Calculated properties

Crystal; Case; Method; Remark; r_min(Mo–Al) measured from the solute [Å]; r_min(Mo–Cu) measured from the solute [Å]; Atomic volume of the Mo solute (Voronoi) [Å3]
Mo in place of Cu at the Σ = 5 (310) symmetric tilt grain boundary (tilt axis [001]) in θ-CuAl2; optimal segregation site, A = 0.91 nm² per solute atom; r2SCAN; a lower, rearranged form isn't counted; 2.58; 2.60; 14.9